When the Al4CO4 (110)/rhombohedral InSe (0001) heterointerface is calculated with r2SCAN+rVV10 with HSE06 band edges, the valence offset (film less substrate) is -1.35 eV and the conduction offset (film less substrate) is 2.74 eV.